Crystal; Space group; Functional; Remark; Result; measured
orthorhombic ordered Cd0.5Hg0.25Mg0.25Te; Pmm2, no. 25; DFT (PBEsol); -; "m_h* (harmonic average over directions) 0.162 m₀; modulus of rigidity (Hill average) 13.40 GPa; aggregate Young's modulus Y (VRH) 36.16 GPa; Poisson's ratio from the Hill-averaged bulk and shear moduli 0.349; isotropic aggregate V_P 3.142 km s⁻¹"; -
monoclinic O16Ta3VZn6; Cm, no. 8; r2SCAN+D3(BJ)-ATM; -; "m_h* (harmonic average over directions) 2.229 m₀; energy of mixing ΔE_mix (reference states: Zn3V2O8 and Zn3Ta2O8, both in space group Cmce) -0.318 meV/atom"; -
tetragonal ordered InP0.5As0.5; I-42d, no. 122; DFT (r2SCAN); -; m_h* (harmonic average over directions) 0.100 m₀; -
GaAlAsSb; P3m1; TASK; -; m_h* (harmonic average over directions) 0.197 m₀; -
La2InSbTe6; Cm; DFT (r2SCAN); -; m_h* (harmonic average over directions) 0.521 m₀; -
orthorhombic ordered Cd0.75Hg0.25S0.75Se0.25; Amm2, no. 38; r2SCAN+SOC; -; m_h* (harmonic average over directions) 0.259 m₀; -
monoclinic Ba2S2Se2Si; P2_1/m, no. 11; BEEF-vdW; doubtful; m_h* (harmonic average over directions) 1.113 m₀; -
trigonal Cd2O2PbS2Sr; P3m1, no. 156; rev-vdW-DF2; doubtful; m_h* (harmonic average over directions) 4.874 m₀; -
monoclinic BaBr4Ca2I2; C2, no. 5; r2SCAN+D4; doubtful; m_h* (harmonic average over directions) 3.262 m₀; -
triclinic In2MgS2Se2; P1, no. 1; DFT (PBEsol); -; "m_h* (harmonic average over directions) 0.393 m₀; modulus of rigidity (Hill average) 15.20 GPa; aggregate Young's modulus Y (VRH) 38.84 GPa; highest Gamma-point phonon wavenumber of the calculated cell 337.1 1/cm; energy of mixing ΔE_mix (reference states: MgIn2Se4 and MgIn2S4, both in space group I-4) 1.822 meV/atom; Poisson's ratio from the Hill-averaged bulk and shear moduli 0.278"; -
monoclinic BiSSbTe2; C2/m, no. 12; BEEF-vdW; doubtful: the gap is so narrow that the bands may be inverted; m_h* (harmonic average over directions) 0.166 m₀; -
tetragonal BaMo2O8Pb; I-4, no. 82; TASK; -; m_h* (harmonic average over directions) 2.518 m₀; -
ScYAl2N4; P2/m; TM; -; m_h* (harmonic average over directions) 0.449 m₀; -
cubic AsRuTa; F-43m, no. 216; DFT (PBEsol); -; "m_h* (harmonic average over directions) 0.624 m₀; modulus of rigidity (Hill average) 71.17 GPa; aggregate Young's modulus Y (VRH) 191.7 GPa; elastic constant C11 282.4 GPa; elastic constant C12 171.0 GPa"; -
rhombohedral ordered Cd0.4Mg0.6S0.4Te0.6; R3m, no. 160; HLE17; -; m_h* (harmonic average over directions) 0.485 m₀; -
tetragonal Ba2FHI2; P-4m2, no. 115; DFT (r2SCAN); doubtful; m_h* (harmonic average over directions) 1.692 m₀; -
rhombohedral Al4As5B; R3m, no. 160; DFT (PBEsol); -; m_h* (harmonic average over directions) 0.174 m₀; -
trigonal Fe2O6Sr; P-31m, no. 162; DFT (r2SCAN); "not the ground state; doubtful"; m_h* (harmonic average over directions) 5.676 m₀; -
monoclinic Ca4CdS6Sr; C2/m, no. 12; DFT (r2SCAN); -; m_h* (harmonic average over directions) 0.618 m₀; -
trigonal As2CaSr2; P-3m1, no. 164; GLLB-SC; -; m_h* (harmonic average over directions) 0.395 m₀; -
triclinic InS3; P1, no. 1; optB86b-vdW; -; m_h* (harmonic average over directions) 1.592 m₀; -
LiTlGeF6; P312; DFT (LDA); -; m_h* (harmonic average over directions) 1.156 m₀; -
trigonal KPS2; P-3m1, no. 164; DFT (r2SCAN); -; "m_h* (harmonic average over directions) 0.790 m₀; median photon energy hν for optical transitions 3.439 eV"; -
tetragonal CdPb4Te5; I4/m, no. 87; BLYP; doubtful: the gap is so narrow that the bands may be inverted; m_h* (harmonic average over directions) 0.270 m₀; -
tetragonal AsBrCaMg; P4/nmm, no. 129; DFT (LDA); -; m_h* (harmonic average over directions) 0.916 m₀; -
SrCO3; R3m; BEEF-vdW; -; "m_h* (harmonic average over directions) 2.092 m₀; modulus of rigidity (Hill average) 27.47 GPa; aggregate Young's modulus Y (VRH) 69.03 GPa; elastic constant C11 125.9 GPa; elastic constant C12 38.61 GPa"; SrCO3 (strontianite (aragonite type), Pnma): shear modulus 32 GPa (single crystal, 298 K, from single-crystal stiffnesses, Brillouin spectroscopy)
Ag2MgSiO4; C2/m; DFT (PBEsol); doubtful; m_h* (harmonic average over directions) 0.938 m₀; -
rhombohedral BFSe; R3m, no. 160; r2SCAN+rVV10; doubtful; m_h* (harmonic average over directions) 0.324 m₀; -
rhombohedral F6KTa; R-3m, no. 166; EV93; -; m_h* (harmonic average over directions) 3.729 m₀; -
monoclinic Ag2MgS3SeSn; Cm, no. 8; DFT (r2SCAN); -; m_h* (harmonic average over directions) 0.442 m₀; -
trigonal Ag2BaTe2; P-3m1, no. 164; DFT (PBEsol); -; m_h* (harmonic average over directions) 0.183 m₀; -
orthorhombic MgPSbSi; I2_12_12_1, no. 24; BEEF-vdW; -; "m_h* (harmonic average over directions) 0.286 m₀; modulus of rigidity (Hill average) 26.37 GPa; aggregate Young's modulus Y (VRH) 67.92 GPa; Poisson's ratio from the Hill-averaged bulk and shear moduli 0.288; isotropic aggregate V_P 5.166 km s⁻¹"; -